First-principles data

bare (10-10)-oriented AlN surface, ordered monolayer of the phosphonic acid C11H25O3P (R-PO(OH)2 → RPO3H* + H*, R = undecyl, H* on a surface anion), 2.59 molecules per nm², 2 per cell; rev-vdW-DF2 (remark: this kind of calculation missed its lab check; protons moved, so the layer isn't quite the equation's product); film thickness from the topmost atom of the uncoated substrate to the topmost atom of the monolayer, ignoring hydrogen 9.4 angstrom
quartz-type germanium(IV) oxide, pair made of Si at the Ge position and Y at the Ge position, charge 0, spin 1/2, about C1 symmetry, nucleus: Y with 6 O at 2.04 to 3.06 Å, part of the defect, 2.48 Å from the atom with the most spin; PBEsol on HSE06 geometries (remark: a lower, rearranged state exists); net spin within the atom's Voronoi cell -0.008 electrons
amorphous phase of In-Ga-Zn-O with 4:1:1 cation stoichiometry, O atom (bonded to 2 In and 1 Ga; 2.76 Å from the defect) at interstitial H (charge +1; as a hydroxyl; nearest metals In at 2.5 Å, Zn at 2.5 Å, In at 2.6 Å, In at 2.8 Å and In at 3.0 Å); r²SCAN (remark: such values missed their lab check; a learned potential made the glass); electric quadrupole coupling constant C_Q of the O-17 nucleus 5.37 MHz; EFG tensor asymmetry 0.44
reaction Cu(CH3)* + H* → Cu* + CH4* on Al/Cu-terminated θ-CuAl2(101); RPBE//rev-vdW-DF2 (remark: this method puts whole depositions too far uphill); reaction energy for separately adsorbed reactants and products -0.71 eV
cubic CoAl (cobalt monoaluminide) in Pm-3m, no. 221, under a constant hydrostatic pressure of 4 GPa, in tension along [111], other stresses relaxed, stress and strain counted from the hydrostatic state; r²SCAN (remark: run without spin, though a magnetic state lies lower at the highest stress); volume change at 30% tensile strain 16.1 %; volume change at 32.5% tensile strain 17.1 %
HNMe2 adsorbed on bare β-Si3N4(10-10), coverage 0.76 per nm², intact; r2SCAN+rVV10 (remark: a bond of the surface opens); closest bonding distance of adsorbate N to surface Si 1.88 angstrom; largest adsorption-induced change in C-N bond length 0.047 angstrom; largest adsorption-induced change in C-H bond length -0.014 angstrom
an O vacancy near the interface of Hf0.5Zr0.5O2/SiO2 on Si(001), 0.2 Å into the Si from interface 4, the lower (001) face of Si against SiO2, at a site bonded to 2 Si; TASK (remark: one site in one model; the same calculation in HSE06 missed its lab check); effective correlation energy U_eff at charge state -1 -1.31 eV
diffusion of subsurface Cl toward the Sc-terminated ScSi(010) surface, axes c < a < b, 1.7 Cl atoms/nm², from its most stable site 2.15 to 4.3 Å deep to that on the surface; BEEF-vdW on rescaled rev-vdW-DF2 geometries (remark: not checked against measurements; metastable, as a structure with a displaced host atom lies over 1 eV lower; the saddle leads to a state with a displaced host atom; not the effective barrier, as the route passes a lower minimum that would trap the atom); transition-state energy relative to the initial state, excluding zero-point energy 1.35 eV